Computed values

lutetium bismuth oxide (Lu7BiO12) (space group C2/c) / DFT-HSE06 / computed bandgap 3.76 eV
Co-Ru-In-Al compound Co3Ru3In2Al4 (space group P4/mmm) / DFT-r2SCAN / magnetic moment per atom 0.00 μ_B/atom
strontium aluminum silicide (Sr3Al10Si2) (space group C2/m), (110) slab / DFT-r2SCAN / specific surface energy 0.75 J/m2
sodium technetium oxide (NaTcO3) (space group Pn-3) / DFT-r2SCAN / maximum magnetic moment on an individual atom 0.57 Bohr magnetons / magnetization 0.00 T / spin polarization ratio at the Fermi energy (absolute value) 0.00 % / energy of the lowest non-ferromagnetic order relative to the ferromagnetic state -23 meV per magnetic atom